Simulation summary

crystal & space group & system & experimental value & functional & remark & result \\
\hline
Ba2BiTaO6 & Pmm2 & - & - & LAK & doubtful: it includes the strain energy of another functional's geometry & E_f -2.73 eV/atom \\
TiS2 & - & nanosheet & - & PBE & doubtful & mean 2D Young's modulus 62.78 N/m \\
GeSi2C2Sn & Imm2 & at p = 9 GPa & - & r2SCAN & - & unit-cell parameter a 3.143 Å; length of lattice vector b 3.491 Å; cell length c 15.49 Å; density ρ 5.304 g/cm³; ⟨dNN⟩ 1.985 Å; smallest first-neighbour distance of carbon 1.871 Å \\
cubic perovskite CsPbF3 & - & - & - & GW (G₀W₀@PBE) & - & calculated lowest direct bandgap 4.426 eV \\
Ba2CoWO6 & Fm-3m & biaxially strained by -1.5% in the (001) plane & - & PET-OMat-S (machine-learned potential) & - & energy difference ΔE with respect to the unstrained lattice 2.745 meV atom⁻¹; average in-plane stress (tensile positive) -2.200 GPa \\
cubic BaTiO3 & Pm-3m & ε_[110] = +1%, uniaxial & BaTiO3 (P4mm): electron mass = 6.5 m_e (n-type) & r2SCAN & - & conduction-band effective mass 0.65 m_e \\
MgS2 & R-3m & shear strain of +1.5% between the [0001] and [1-100] directions & - & PBEsol & doubtful & mean high-frequency relative permittivity 6.276; long-wavelength index of refraction (isotropic average) 2.505 \\
CuPt-ordered GaAlAs2 & R3m & - & - & PET-OMat-S (machine-learned potential) & - & average volume per atom 23.7 Å^3/atom \\